Simulation summary

ZrRh5Al4 (P4/mmm), (101) surface, 8.7 Å film | HISS | work function 3.57 eV
HfPt₂S₃Se₃ (Cm), isolated sheet, 3 layers | r2SCAN+D3(BJ) | calculated smallest direct gap 0.839 eV
Cd₃Hg₄ZnS₈ (Pm), neutral missing S atom (VS) (site 4 of 8), 32-atom cell, from the pure elements | HSE06 (remark: doubtful: it includes the strain energy of another functional's geometry) | formation energy 1.74 eV
MoN (P31c), Na-on-Mo substitution (NaMo) (site 1 of 2), 1 in 16 | MACE-MPA-0 (machine-learned potential) | substitution energy 1.20 eV